Calculated properties

Crystal	Symmetry	Method	Atomic volume [A^3/atom]
Mn2CoSn	F-43m	DFT (r2SCAN)	15